With HSE06 hybrid DFT, we obtain for a neutral N interstitial (N_i) in GeSi2N4 [P21/m, no. 11] (28 atoms per supercell) (remark: doubtful) a calculated widest gap near the Fermi level of 2.876 eV.